1. amorphous InGaZnO4 (cooled at 3 K/ps), O atom (bonded to 2 In, 1 Ga and 1 Zn; 3.06 Å from the defect) at interstitial H (charge +1; as a hydroxyl; nearest metals Zn at 2.4 Å, In at 2.6 Å, In at 2.7 Å, In at 2.8 Å and In at 2.8 Å): DFT (r2SCAN) (remark: such values missed their lab check; a learned potential made the glass) NQCC C_Q for ¹⁷O -2.68 MHz, electric-field-gradient (EFG) asymmetry η 0.55
2. amorphous In-Ga oxide (In:Ga = 1:1), O atom (bonded to 1 In and 2 Ga; 3.11 Å from the defect) at interstitial H (charge -1; as H on metal; nearest metals In at 1.9 Å, In at 2.3 Å, In at 2.7 Å, In at 3.2 Å and Ga at 3.4 Å): LAK on r2SCAN geometries (remark: such values missed their lab check; a learned potential made the glass; usually not the lowest form at this charge) NQCC C_Q for ¹⁷O 6.00 MHz